Computed values

## 1T-titanium diselenide, 1 GPa
MS2 results
average DOS within approximately ±0.2 eV of the Fermi level: 0.252 states/eV per atom
mean magnitude of the group velocity on the Fermi surface: 4.198 10⁵ m/s

## rock-salt scandium monosulfide (Fm-3m, cubic), -1.5% (110) biaxial strain
DFT (PBEsol) results
average DOS within approximately ±0.2 eV of the Fermi level: 0.491 states/eV per atom
mean magnitude of the group velocity on the Fermi surface: 7.552 10⁵ m/s
strain energy per atom: 4.817 meV atom⁻¹
average in-plane normal stress (+ tensile, − compressive): -3.101 GPa

## GeO2 (Fm-3m)
MS2 results
remark: doubtful
average DOS within approximately ±0.2 eV of the Fermi level: 0.041 states/eV per atom

## orthorhombic TaW (Cmmm, orthorhombic)
rev-vdW-DF2 results
average DOS within approximately ±0.2 eV of the Fermi level: 0.741 states/eV per atom
mean magnitude of the group velocity on the Fermi surface: 6.444 10⁵ m/s